## Si-I, pair made of interstitial Si and Sb at a substitutional site, total magnetization (μB): 1 for q = 0, 0 for q = -1
hybrid DFT (HSE06) results
remark: it has rearranged away from the named sites
charge-state transition level (0/1-) referenced to the VBM: 0.83 eV
charge-state transition level (0/1-) under the CBM: 0.31 eV

## F on S's site in free-standing monolayer MoSSe (Janus 2H)
dielectric-dependent range-separated hybrid r2SCAN results
remark: such values missed their lab check
charge-state transition level (1+/0) referenced to the VBM: 1.41 eV
charge-state transition level (1+/0) under the CBM: 1.19 eV
ε(+1/0) vs. vacuum: -4.93 eV
charge-state transition level (0/1-) referenced to the VBM: 2.41 eV
charge-state transition level (0/1-) under the CBM: 0.19 eV
ε(0/-1) vs. vacuum: -3.93 eV